Calculated properties

* TiSi2O6 [C222], +2.4% biaxial strain parallel to (100): DFT (LDA) theoretical smallest direct gap 3.999 eV
* Zn2Hg2S3Se [R3m]: MACE-MPA-0 (machine-learned potential) formation energy -0.44 eV per atom
* ordered Hf0.5Zr0.5O2 [R-3m]: DFT-PBEsol hole mass (harmonic mean over directions) 0.701 m_e
* Ni2ZrO4 [C2/c]: DFT (r2SCAN) largest spin moment on one atom 1.670 μB
* ZnSnO2 [P4mm]: DFT (LDA) (remark: without LO-TO splitting) highest zone-center phonon frequency 548 cm⁻¹
* LiAgMn2O4 [P2/m], AFM stacking of FM (100) layers: DFT-PBE volume 11.2 Å³ per atom
* Bi4PO4I [C2/m]: mBJ mean electron effective mass 0.23 electron masses
* ordered Al0.75Ga0.25H3 [R-3m]: DFT (LDA) bulk modulus 35 GPa